DFT results

PBEsol predicts that CuNi<sub>3</sub>S<sub>4</sub> [P-43m, no. 215] has an electronic density of states near the Fermi level (within about 0.2 eV) of 0.934 states/eV per atom, a Voigt–Reuss–Hill shear modulus of 21.78 GPa, a polycrystalline Young's modulus (Hill) of 57.65 GPa, an elastic modulus C<sub>11</sub> of 98.08 GPa, an elastic modulus C<sub>12</sub> of 32.70 GPa and an elastic modulus C<sub>44</sub> of 16.50 GPa.
optB88-vdW gives TiPt<sub>2</sub>S<sub>2</sub>Se<sub>4</sub> [P3m1, no. 156] (at 0.5 GPa) an electronic density of states near the Fermi level (within about 0.2 eV) of 0.243 states/eV per atom.
r2SCAN gives beta-WB [Cmcm, no. 63] (+2.4% biaxial strain in the (001) plane, other dimensions held) an electronic density of states near the Fermi level (within about 0.2 eV) of 0.417 states/eV per atom, an average Fermi velocity of 6.418 10⁵ m/s, an E(ε) − E(0) of 29.29 meV/atom and an average of the two in-plane principal stresses (tension taken as positive) of 17.59 GPa.
r2SCAN predicts that Sc<sub>3</sub>CuO [Cmcm, no. 63] (+2% uniaxial strain along [100], other dimensions held) has an electronic density of states near the Fermi level (within about 0.2 eV) of 0.861 states/eV per atom, an E(ε) − E(0) of 3.549 meV/atom and a uniaxial stress (+ tensile, − compressive) of 3.628 GPa.